a mean-field microkinetic model on r²SCAN+rVV10//rev-vdW-DF2 (worse than guessing on published processes) gives thermal ALD of TiAl on Al-terminated γ-TiAl(110) from TiCpCl3, then AlH3(N(CH3)3) (doses: 10 Pa for 2 s then 100 Pa for 10 s, with 5 s purges) (remark: this model missed its lab check; the model has no sink for the precursor's carbon, so any that stays limits growth; the slab's lower magnetic state isn't used; the cycles deposit an excess of the co-reactant's metal; the co-reactant alone keeps depositing its own metal) a net growth per cycle (GPC) of Al at 300 °C of 97 atoms/nm², a net growth per cycle (GPC) of Ti at 300 °C of 0.00 atoms/nm², a net growth per cycle (GPC) of Al at 400 °C of 3900 atoms/nm² and a net growth per cycle (GPC) of Ti at 400 °C of 0.00 atoms/nm².
a mean-field microkinetic model on rev-vdW-DF2 (worse than guessing on published processes) predicts that RuAl on Al-terminated RuAl(100) (thermal ALD, pulse order: Ru3(CO)12, Al(CH3CH(CH2)CH3)3) (doses: 10 Pa for 2 s then 100 Pa for 10 s, with 5 s purges) (remark: this model missed its lab check; growth from the precursor alone may be false; the model has no sink for the precursor's carbon, so any that stays limits growth; no growth of RuAl, with solid C favoured; that may be false, as this functional puts deposition too far uphill; the co-reactant alone keeps depositing its own metal) has a net growth per cycle (GPC) of Al at 100 °C of 0.00 atoms/nm², a net growth per cycle (GPC) of Ru at 100 °C of 0.00 atoms/nm², a net growth per cycle (GPC) of Al at 200 °C of 0.00 atoms/nm² and a net growth per cycle (GPC) of Ru at 200 °C of 0.00 atoms/nm².
a mean-field microkinetic model on rev-vdW-DF2 (worse than guessing on published processes) gives the Ti(N(CH3)2)4/purge/Al(CH3)3/purge thermal ALD process for Al3Ti on Al3Ti(110) (Al termination) (doses: 10 Pa for 2 s then 100 Pa for 10 s, with 5 s purges) (remark: this model missed its lab check; the model has no sink for the precursor's carbon, so any that stays limits growth; saturation is unsure, as dense layers rebuild the surface; no growth of Al3Ti, with solid TiC favoured; that may be false, as this functional puts deposition too far uphill) a net growth per cycle (GPC) of Al at 100 °C of 0.00 atoms/nm², a net growth per cycle (GPC) of Ti at 100 °C of 0.00 atoms/nm², a net growth per cycle (GPC) of Al at 200 °C of 0.00 atoms/nm² and a net growth per cycle (GPC) of Ti at 200 °C of 0.00 atoms/nm².
a mean-field microkinetic model on rev-vdW-DF2 (worse than guessing on published processes) gives thermal ALD of CuAl2 on Al-terminated θ-CuAl2(001) from Cu(P(CH3)3)(acac), then Al(N(CH3)2)3, then H2 (doses: 10 Pa for 2 s then 100 Pa for 10 s then 100 Pa for 10 s, with 5 s purges, acac: acetylacetonate) (remark: this model missed its lab check; the precursor already loosens a ligand as it lands; the model has no sink for the precursor's carbon, so any that stays limits growth; saturation is unsure, as dense layers rebuild the surface; no growth of CuAl2, with solid C favoured; that may be false, as this functional puts deposition too far uphill) a net growth per cycle (GPC) of Al at 200 °C of 0.00 atoms/nm², a net growth per cycle (GPC) of Cu at 200 °C of 0.00 atoms/nm², a net growth per cycle (GPC) of Al at 300 °C of 0.00 atoms/nm² and a net growth per cycle (GPC) of Cu at 300 °C of 0.00 atoms/nm².
a mean-field microkinetic model on rev-vdW-DF2 (worse than guessing on published processes) predicts that the thermal ALD recipe for Al3Sc that doses Sc(acac)3 first, Al(CH3)2Cl second and H2 last onto (111)-oriented, Al/Sc-terminated Al3Sc (doses: 10 Pa for 2 s then 100 Pa for 10 s then 100 Pa for 10 s, with 5 s purges, acac: acetylacetonate) (remark: this model missed its lab check; the model has no sink for the precursor's carbon, so any that stays limits growth; saturation is unsure, as dense layers rebuild the surface; no growth of Al3Sc, with solid C favoured; that may be false, as this functional puts deposition too far uphill; not yet steady) has a net growth per cycle (GPC) of Al at 200 °C of 0.050 atoms/nm² and a net growth per cycle (GPC) of Sc at 200 °C of 0.00 atoms/nm².
a mean-field microkinetic model on RPBE//rev-vdW-DF2 (worse than guessing on published processes) predicts that the Co(iPr-DAD)2/Al(CH3)2Cl/H2 thermal ALD process for CoAl on Al/Co-terminated CoAl(110) (doses: 10 Pa for 2 s then 100 Pa for 10 s then 100 Pa for 10 s, with 5 s purges, iPr-dad: 1,4-diisopropyl-1,4-diazabutadiene) (remark: this model missed its lab check; the model has no sink for the precursor's carbon, so any that stays limits growth; no growth of CoAl, with solid C favoured; that may be false, as this functional puts deposition too far uphill) has a net growth per cycle (GPC) of Al at 100 °C of 0.00 atoms/nm² and a net growth per cycle (GPC) of Co at 100 °C of 0.00 atoms/nm².
a mean-field microkinetic model on r²SCAN+rVV10//rev-vdW-DF2 (worse than guessing on published processes) predicts that Al3Ta on Al-terminated Al3Ta(110) (thermal ALD, pulse order: TaCl5, Al(CH3CH(CH2)CH3)3) (doses: 10 Pa for 2 s then 100 Pa for 10 s, with 5 s purges) (remark: this model missed its lab check; saturation is unsure, as dense layers rebuild the surface; the cycles deposit an excess of the co-reactant's metal, off the film's composition; the amount may depend on the film's assumed reach; the co-reactant alone keeps depositing its own metal) has a net growth per cycle (GPC) of Al at 200 °C of 3200 atoms/nm², a net growth per cycle (GPC) of Ta at 200 °C of 1.8 atoms/nm², a net growth per cycle (GPC) of Al at 400 °C of 3.9e+06 atoms/nm² and a net growth per cycle (GPC) of Ta at 400 °C of 4.7 atoms/nm².
a mean-field microkinetic model on r²SCAN+rVV10//rev-vdW-DF2 (worse than guessing on published processes) predicts that thermal ALD of RhAl on Al/Rh-terminated RhAl(110) from RhCp(CO)2, then Al(CH3)3, then H2 (doses: 10 Pa for 2 s then 100 Pa for 10 s then 100 Pa for 10 s, with 5 s purges) (remark: this model missed its lab check; the model has no sink for the precursor's carbon, so any that stays limits growth; self-limited growth, off the film's composition, with solid Al2O3 favoured; not yet steady) has a net growth per cycle (GPC) of Al at 100 °C of 0.00 atoms/nm² and a net growth per cycle (GPC) of Rh at 100 °C of 0.48 atoms/nm².